DFT results

DD-r2SCANH with spin-orbit coupling run on zinc-blende cadmium selenide finished: calculated band gap = 1.8 eV; vs experimental value: band gap = 1.7 eV (sphalerite, 300 K, direct)